Formula  System  Method  Remark  Log10 of the uptake rate on Cu(111) over that on SiO2 (250 °C)  Log10 of the uptake rate on Cu(111) over that on SiO2 (400 °C)
bare Cu(111) versus amorphous SiO2 with 4.1 OH per nm²  initial uptake of TiI4 with no inhibitor, precursor at 10 Pa  transition-state theory on optB88-vdW//r2SCAN+rVV10 (no better than guessing on published processes)  r2SCAN+rVV10 missed its lab check on sticking probabilities; first steps on ideal surfaces, not a film's selectivity; one patch of a glass that a learned potential made; the slab has a lower form; this approach missed its lab check on selectivity; uptake on Cu(111) may be too high; uptake on SiO2 may be too low  1.1  1.6